First-principles data

WNb3Se6 (R3) / r2SCAN / cell volume per atom 20.6 Å³ per atom
In9PdNi5 (P31m) / PBEsol / lowest optical-branch frequency at the BZ center (negative for an imaginary mode) 48.62 cm^-1
Sn3Ti3Ta2Zr (Amm2) / PBEsol / calculated E_gap 0.00 eV
GaInCa2N2 (P4mm) / SG4 / reflectance at 589 nm 29.99 % / index of refraction at 589 nm 2.417 / absorption index k at 589 nm 1.461 / index of refraction at 193 nm 1.350 / absorption index k at 193 nm 1.498
Pb2Hf2ZrO8 (C2/m), at 20 GPa / rSCAN / m_h* (harmonic average over directions) 0.761 m_e / optical transition energy (median) 7.991 eV
Cr2Y2C3 (C2/m) / PBEsol / enthalpy of formation -0.39 eV per atom
AlPt5Ge (P4/mmm) / LDA / DOS near E_F (about ±0.2 eV) 0.451 states/eV per atom
SnIn2Cu4 (R-3m), at p = 3 GPa / r2SCAN / DOS near E_F (about ±0.2 eV) 0.320 states/eV per atom
manganese fluorotitanate (MnTiF6) (P-1) / HSE06 (remark: doubtful) / m_h* (harmonic average over directions) 1.622 m_e
Zr2Mn3Sb4 (P2/m) / PBE / a 8.964 angstrom / lattice parameter b 3.954 angstrom / c-axis lattice parameter 10.88 angstrom / lattice parameter β (conventional cell) 90.40 °
Hg2Na2AsP (P-4m2) / PET-OMAD-S (machine-learned potential) / single-crystal elastic constant C44 19.05 GPa / isotropic Poisson ratio (VRH) 0.295 / longitudinal wave velocity of the polycrystalline aggregate 3.254 km/s / v_t (polycrystal) 1.756 km/s / θ_D from elastic constants 207.3 K
Ta5Nb3 (P4/mmm) / r2SCAN / index of refraction at 193 nm 1.005 / absorption index k at 193 nm 3.107